First-principles data

TaAu2Cu, (110) thin film, ≈8-Å-thick layer by TM => density of states within about 0.2 eV of the Fermi level 0.708 states/eV per atom
C14 TiZn2 in P63/mmc, (10-10) surface, 8.6 Å film by r2SCAN meta-GGA => surface energy 1.72 J/m²